- AcCoNbO₆ (C2): r²SCAN+U volume 14 Å³/atom
- RbAg3Cd(CN)6 (P312): r²SCAN shifted to the HSE06 gap refractive index at 589 nm (across c) 1.73, refractive index at 589 nm (along c) 1.83